First-principles data

When Cd3SSe2 (Cm) (-1.5% [001] uniaxial strain) is calculated with MACE-MPA-0 (machine-learned potential), the mean atomic volume is 28.7 A^3/atom.

When YSc2GaN4 (R-3m) is calculated with PBEsol, the hole effective mass (harmonic mean over directions) is 0.612 m0.

We ran PBEsol+D3 on Al4AsSb3 (Amm2) and found that its E_form is -0.16 eV per atom.

We ran PBE on BaCdSb2 (I4/mmm) and found that its crystal density is 6.260 g/cm3, its mean nearest-neighbour distance is 3.198 Å, its a-axis length is 4.604 Å and its avg. NN distance at the Cd site (4 neighbors) is 2.970 Å. As measured, BaCdSb2 (I4/mmm) has a density of 6.56 g/cm³ (SrZnBi2 type, single crystal, X-ray density, X-ray diffraction) and a = 4.558, c = 24.16 Å (SrZnBi2 type, single crystal, X-ray diffraction).

We ran PBEsol on CaTi2O5 (Cmcm) and found that its theoretical lowest direct bandgap is 2.902 eV.

We ran PBE on Al3As2PO12 (C2) (+0.8% [001] uniaxial strain) (remark: doubtful) and found that its hole effective mass (harmonic mean over directions) is 7.869 m0.

We ran PBEsol on NbTiN2 (P4/mmm) (+2% biaxial strain in the (100) plane, other dimensions held) and found that its theoretical Eg is 0.00 eV.

We ran PBEsol on cubic silver oxide (Pn-3m) (remark: doubtful) and found that its elastic stiffness coefficient c12 is 87.28 GPa.

We ran PBE on CeB5C (P4mm) and found that its electronic DOS g(EF) is 0.688 states/eV per atom, its spin polarization near the Fermi level is 11.81 % and its maximum local spin moment is 0.209 μ_B.

When AgCu2Al2 (R3m) is calculated with vdW-DF-cx, the average DOS within approximately ±0.2 eV of the Fermi level is 0.290 states/eV per atom.

When HfZr2CrF12 (R-3m) (+2.4% (0001) biaxial strain) is calculated with PBEsol, the a-axis length is 6.024 Å, the unit cell dimension c is 27.44 Å, the crystal density is 3.703 g/cm3, the mean nearest-neighbour distance is 2.019 Å, the distance from chromium to the closest atom in its first coordination shell is 2.162 Å and the largest Cr–ligand distance in the first coordination shell is 2.162 Å.

We ran PBEsol on HgZnGaAs2 (P2/m) (remark: doubtful: it includes the strain energy of another functional's geometry) and found that its E_form is 0.16 eV per atom.